First-principles data

[PET-MAD-S 1.6 (machine-learned potential)] MgLaYAg (space group P4mm), Zn_Mg center, 1 out of 8: substitution energy = -0.36 eV